Computed values

## amorphous SiO2 with 4.1 OH per nm², cell's unreacted O-H bonds (2, held in place) around the step O-H* + O-Hf(C5H5)(NMe2)2* → (O)2Hf(C5H5)(NMe2)* + HNMe2 (earlier: HfCp(NMe2)3 binds at O-H and loses NMe2 as HNMe2), 1.5 nm² cell
PBEsol Born charges results
remark: not checked against measurements; one small patch, and a learned potential made the glass; the product may have lower forms; rough, from few k-points
summed IR stretch intensity (after the step, E ⊥ surface): 30 km/mol

## amorphous InGaZnO₄ generated with a cooling rate of 3 K/ps, O atom (bonded to 1 In, 1 Ga and 2 Zn; 2.94 Å from the defect) at an O vacancy (charge 0; the missing O was bonded to 2 Ga and 1 Zn; nearest metals Zn at 1.4 Å, Ga at 1.6 Å, Ga at 2.6 Å, Ga at 3.2 Å and Zn at 3.5 Å)
LAK on r2SCAN geometries results
remark: such values missed their lab check; a learned potential made the glass
¹⁷O C_Q: -2.25 MHz

## gas-phase ion-pair formation e⁻ + SiMe3Cl → SiMe3⁺ + Cl⁻ + e⁻
r2SCAN-D4//ωB97X-D3(BJ) results
remark: not checked against measurements
thermochemical threshold at 0 K: 7.67 eV

## the reaction Al(CH3CH(CH2)CH3)3Cl* → Al(CH3CH(CH2)CH3)3* + Cl* on Al-terminated Al3Ta(110)
rev-vdW-DF2 results
remark: this method missed its lab check
E_TS − E_IS, with the adsorbed reactant as initial state: 0.48 eV

## one Pd atom on free-standing graphene with a divacancy whose 4 rim atoms are replaced by N and O in turn
HSE06+rVV10 on r2SCAN+rVV10 geometries results
remark: not checked against measurements; may not be converged; leaving the opening costs more
energy barrier for passing through the monolayer from its lowest-energy site: 0.38 eV

## the gas-phase dissociation CuCl(OH) → Cu(OH) + Cl
B2GP-PLYP-D3(BJ)//ωB97X-D3(BJ) results
remark: not checked against measurements; the double hybrid and the other functionals disagree
D_0: 2.35 eV

## polar orthorhombic (Pca21) HfO2 with Ta on 12.5% of the cation sites and compensating vacancies on 3.12% of the cation sites, stress-free, one quasi-random Hf27Ta4O64 cell, single domain, axis 1 the long one and 3 along the polarization as counted from fluorite
DFT-r2SCAN results
remark: not checked against measurements
C11: 349 GPa
C22: 382 GPa
C33: 381 GPa
C23: 121 GPa
C13: 97 GPa
C12: 127 GPa

## surface reaction SiClF₂_ads → SiF₂_ads + Cl_ads on CoSi₂(110), Co/Si termination
rev-vdW-DF2 results
remark: not checked against measurements
reaction energy at infinite separation of the adsorbed species: 0.09 eV

## amorphous oxide of Ga and Zn in the atomic ratio 5:1, Ga atom (bonded to 4 O; 3.52 Å from the defect) at an O vacancy holding one H (charge -1; as H on metal; the missing O was bonded to 3 Ga; nearest metals Ga at 1.3 Å, Ga at 2.0 Å, Ga at 2.4 Å, Ga at 3.0 Å and Ga at 3.5 Å)
DFT-r2SCAN results
remark: not checked against measurements; a learned potential made the glass; metals trap two of the electrons, and in HSE06 such forms are almost never as stable as charge +1; without the cell's charged background, about 0.2 eV higher per unit of positive charge; with the core hole its sign may differ
initial-state gallium 1s core-electron binding energy minus its mean value in the film without defects: -0.61 eV
initial-state Ga 1s core-level shift (CLS) from the same atom's binding energy in the pristine structure: -0.01 eV

## gas-phase reaction SnF4(PH3) → SnF4 + PH3
a collision-limit estimate on PBE0-D3(BJ) results
remark: not checked against measurements
upper-limit estimate of log10(k_∞ / s⁻¹) at T = 200 °C: 10.3
upper-limit estimate of log10(k_∞ / s⁻¹) at T = 300 °C: 11.4
upper-limit estimate of log10(k_∞ / s⁻¹) at T = 400 °C: 12.2

## zb-GaN:Si with Si on 6.25% of cation sites and compensating cation vacancies on 2.08%, 0 GPa, Ga₄₄Si₃N₄₈ quasirandom supercell, single configuration
DFT-r2SCAN results
remark: not checked against measurements
energy relative to the wurtzite phase: 20.3 meV per formula unit

## a free-standing (011) film of 8 cation layers cut from polar orthorhombic (Pca21) ZrO2, polar axis c, in-plane lattice relaxed, with areas as cut, bare, faces named by its polarization as cut
r2SCAN+rVV10 results
remark: not checked against measurements; the film left that phase as it relaxed, and what it became depends on the search
distance between cation planes 7 and 8, counting from the positively polarised side: 1.096 Å

## clean Pt(111), reaction Mo(NtBu)2(NMe2)2 → C12H29MoN4* + H* (by C-H scission; Mo(NtBu)2(NMe2)2 = bis(tert-butylimido)bis(dimethylamido)molybdenum), A = 1.07 nm² per cell
RPBE//r2SCAN+rVV10 results
remark: r2SCAN+rVV10 missed its lab check on barriers; its electronic state is in doubt
activation energy E_a referenced to the adsorbed state: 0.86 eV
apparent activation energy relative to the separated reactants: 1.80 eV

## the gas-phase reaction RhF3 + NH3 → RhF2(NH2) + HF
transition-state theory on r2SCAN-D4//ωB97M-V results
remark: not checked against measurements; the saddle lies below the separated products; a ground state's spin is unsure; the reactants first form a complex; the barrier from the reactants' complex may be much higher
log10 of the pseudo-first-order rate coefficient (s⁻¹) at 400 °C under 100 Pa of the co-reactant: 6.7

## free-standing puckered GeSe ML with Zn at one Ge site
dielectric-dependent range-separated hybrid r2SCAN results
remark: the defect holds the carrier little better than the perfect sheet does; an unsure charge correction; such values missed their lab check
trap level E_t − E_v (−1/−2): 2.28 eV
trap depth E_c − E_t (−1/−2): 0.37 eV
ε(-1/-2) vs. vacuum: -3.23 eV

## aqueous Si(GeH₃)F₂-GeH₃ + OH⁻ reaction (Si–Ge cleavage, SiGe cluster model), microsolvated by 3 extra waters, 1 mol/L etchant, associative route
ωB97M-V/C-PCM//B3LYP-D4 results
remark: this method missed its lab check; rough, as its top isn't a saddle; ωB97M-V's barriers for Ge and SiGe are far above those from measured etch rates
activation free energy at 25 °C (largest rise from the reactants or any earlier minimum): 39.1 kJ/mol
decadic logarithm of the Eyring–Polanyi rate per bond in s⁻¹ at 25 °C with etchant at 1 mol dm⁻³: 5.9